derived from Berry phases for the Born charges (r2SCAN+U) gives Ca2TaMoO6 in P21/m a largest principal Born charge of Mo of 4.07 e.